Computed values

| crystal | space group | case | theory | remark | result |
|---|---|---|---|---|---|
| Zr6MnSnPb | P-6 | - | optB88-vdW | doubtful: it includes the strain energy of another functional's geometry | mixing energy relative to Zr6MnSn2 and Zr6MnPb2 in the P-62m structure -0.245 meV/atom |
| trigonal Ru2Co | P-3m1, no. 164 | (0001) surface plane, thickness t = 6.3 Å | optB88-vdW | - | electronic density of states near the Fermi level (within about 0.2 eV) 1.224 states/eV per atom; spin polarization P close to the Fermi level -13.49 %; highest spin moment of any atom 0.662 μB |
| orthorhombic TiRu3P2 | Pmc21, no. 26 | (010) surface plane, thickness t = 13.6 Å | LDA | - | work function 3.90 eV |
| cubic Ta3Al2C | P4132, no. 213 | fluorine replacing carbon, sublattice concentration 1/4 | r2SCAN | - | substitutional energy 0.50 eV |
| Ca2PdAu | - | (010)-oriented film, film thickness ~9 Å, plane indexed on the ordered lattice, Zn replacing the outermost Au atoms | PBEsol | - | calculated electronic band gap 0.00 eV |
| HfAuCuZn | F-43m | - | PET-OMat-S (machine-learned potential) | - | compression modulus 132 GPa |
| tetragonal TaMnRh6 | P4/mmm, no. 123 | niobium replacing tantalum, sublattice concentration 1/4 | r2SCAN+rVV10 | - | electronic density of states near the Fermi level (within about 0.4 eV) 0.874 states/eV per atom; spin polarization P close to the Fermi level 14.66 %; net magnetic moment of the simulation cell (spin only) 14.67 μB; highest spin moment of any atom 3.907 μB |
| orthorhombic Ni8AgCu4Sn3 | Pmmm, no. 47 | germanium replacing tin (site 1 of 2), sublattice concentration 1/6 | LDA | doubtful: it includes the strain energy of another functional's geometry | substitutional energy -0.49 eV |
| monoclinic La2FeAlO6 | C2/m, no. 12 | silicon replacing aluminum, sublattice concentration 1/4 | PBEsol | not the ground state | substitutional energy 0.42 eV |
| Au2Zn3 | P-3m1 | (11-20) surface, 8.6 Å film | r2SCAN | - | work function 4.59 eV |
| monoclinic ordered Zn0.6Cd0.2Hg0.2Se0.2Te0.8 | Pm, no. 6 | - | HSE06 | doubtful: it includes the strain energy of another functional's geometry | mixing energy relative to Cd4HgSeTe4 and Zn4HgSeTe4 in the R3m structure 11.91 meV/atom |
| CaCl2-type PtO2 | - | (001) surface plane, thickness t = 4.7 Å | PBEsol | - | work function 5.57 eV |
| VSe | Cmcm | Cu substituting for V, 1 in 16 | r2SCAN+rVV10 | doubtful: the moment doesn't fit the electron count, so bands are partly filled on this k-mesh | net magnetic moment of the simulation cell (spin only) 2.614 μB; highest spin moment of any atom 2.492 μB |
| monoclinic ThTl2Au2Te4 | C2/m, no. 12 | cadmium replacing thallium, sublattice concentration 1/8 | HSE06 | doubtful: it includes the strain energy of another functional's geometry | substitutional energy 1.10 eV |
| orthorhombic ordered Zr0.375Ti0.625N | F222, no. 22 | carbon replacing nitrogen (site 2 of 5), sublattice concentration 1/16 | HSE06 | - | substitutional energy 1.35 eV |
| tetragonal In2SnS | I-42d, no. 122 | (110) surface plane, thickness t = 4.4 Å | r2SCAN+D3(BJ)-ATM | - | electron affinity (EA) 3.58 eV |
| Mg2HfO4 | C2/m | - | HSE06 | - | calculated electronic band gap 5.55 eV |
| cubic VFeCoGa | F-43m, no. 216 | neutral vacant cobalt site, supercell size: 32 atoms, reference: pure elements | r2SCAN+rVV10 | doubtful | E_f 0.30 eV |
| cubic Rb2VBr6 | Fm-3m, no. 225 | neutral rubidium self-interstitial, supercell size: 36 atoms, reference: pure elements | r2SCAN | doubtful: it includes the strain energy of another functional's geometry | E_f -2.24 eV |
| rhombohedral Ag2CuAl2 | R3m, no. 160 | (11-20) surface plane, thickness t = 4.3 Å | HSE06 | - | work function 4.13 eV |
| tetragonal KLi2SbSe4 | I-42m, no. 121 | - | mBEEF | - | CBM effective mass 0.65 m_e |
| trigonal SrCu2Se2 | P-3m1, no. 164 | (11-20) surface plane, thickness t = 10.3 Å | HSE06 | - | surface energy σ 0.41 J m⁻² |
| monoclinic La2PtSn2 | C2/m, no. 12 | - | rev-vdW-DF2 | doubtful: it includes the strain energy of another functional's geometry | formation enthalpy -0.87 eV per atom |
| zircon-type LuCrO4 | - | - | PBEsol | - | magnetic moment 0.17 Bohr magnetons per atom |
| trigonal PbCd2STe2 | P3m1, no. 156 | - | MACE-MPA-0 (machine-learned potential) | - | mean atomic volume 36.9 Å3/atom |
| rhombohedral ordered Hg0.75Zn0.25Se0.25Te0.75 | R3m, no. 160 | - | PBEsol | - | calculated occupied-unoccupied gap 0.000 eV |
| rhombohedral KInH | R-3m, no. 166 | - | PBEsol | - | length of lattice vector a 5.075 Å; c-axis length 20.72 Å; density ρ 3.340 g cm⁻³; average nearest-neighbor distance 2.187 Å; shortest interatomic distance d_min 1.917 Å |
| tetragonal ZrMnGa5 | P4/mmm, no. 123 | aluminum replacing gallium (12-fold site), sublattice concentration 1/20 | PBEsol | doubtful | net magnetic moment of the simulation cell (spin only) 4.28 μB; highest spin moment of any atom 1.184 μB |
| HfWO5 | Pm | neutral O vacancy (site 5 of 10), 28-atom cell | DD-RSH-CAM | doubtful: the moment doesn't fit the electron count, so bands are partly filled on this k-mesh | calculated largest eigenvalue gap in the neighborhood of the Fermi level 1.426 eV; calculated occupied-unoccupied gap 0.000 eV; net magnetic moment of the simulation cell (spin only) 1 μB; highest spin moment of any atom 0.912 μB |
| D019 MoIr3 | - | yttrium replacing iridium, sublattice concentration 1/18 | HSE06 | - | electronic density of states near the Fermi level (within about 0.4 eV) 0.532 states/eV per atom |
| orthorhombic ordered AlP0.75As0.125Sb0.125 | Amm2, no. 38 | neutral hydrogen at an interstitial site, supercell size: 32 atoms, reference: pure elements | r2SCAN | - | E_f 2.13 eV |
| tetragonal Rb2WClI4Br | I4mm, no. 107 | - | PET-MAD-S 1.6 (machine-learned potential) | - | frequency of the highest optical mode at Γ in the computed cell 313.9 1/cm |